Simulation summary

- atomic P on the Ir(111) surface, 1.7 P atoms/nm², most stable site: rev-vdW-DF2 ν_min(P) (lowest of 3 modes, fixed host) 231 cm-1, ν_mid(P) (middle of 3 modes, fixed host) 234 cm-1, P local vibrational mode (LVM) frequency, highest of three, host frozen 375 cm-1
- adatom of phosphorus on the CoAl(110) surface terminated by a mixed aluminum–cobalt layer, 1.5 P atoms/nm², most stable site: rev-vdW-DF2 ν_min(P) (lowest of 3 modes, fixed host) 148 cm-1, ν_mid(P) (middle of 3 modes, fixed host) 243 cm-1, P local vibrational mode (LVM) frequency, highest of three, host frozen 349 cm-1
- the transition state for diffusion of P into the Si-terminated CoSi2(111) surface, 2.0 P atoms/nm², between its most stable site up to 2.58 Å deep and that 2.58 to 5.16 Å deep: rev-vdW-DF2 (remark: a whole plane shifted sideways, so it may depend on the slab's size; the saddle leads to a state with a displaced host atom) larger of the two phosphorus normal-mode frequencies transverse to the reaction path with the host immobilized 375 cm-1